{"compound": "Si3N4 on the polar faces of Al0.25Ga0.75N", "system": "N atom (bonded to 2 Si at 1.74 to 1.75 Å and 1 Ga at 1.96 Å; 0.0 Å from the defect's centre; 1.3 Å into the amorphous Si3N4 from the interface at the metal face (0001) of Al0.25Ga0.75N) at an N dangling bond (backed by two Si and one Ga) (charge 0; spin moment 1 μB; 1.3 Å into the amorphous Si3N4 from the interface at the metal face (0001) of Al0.25Ga0.75N) in a stack", "method": "HSE06 ΔSCF", "remark": "atoms' shifts narrowly missed their lab check; one small model of the interface; the mean of any spin-split line; the carrier is trapped on other atoms nearby; includes this model's interface dipole", "ΔEB(N 1s) with respect to the mean EB inside the Al₀.₂₅Ga₀.₇₅N without the defect [eV]": -0.43}
{"compound": "monoclinic HfO2", "space_group": "P21/c", "system": "S on O's site next to interstitial H, on the O site with 3 Hf neighbours at a mean 2.08 Å, net spin 0 μB at charge +3 and 1 μB at charge +2", "method": "DD-r2SCAN", "remark": "it has rearranged away from the named sites; one charge is never the lowest (negative U)", "configuration coordinate displacement ΔQ for the +3/+2 transition [amu^½ Å]": 3.93, "largest atomic displacement between the +3 and +2 charge states [Å]": 0.46}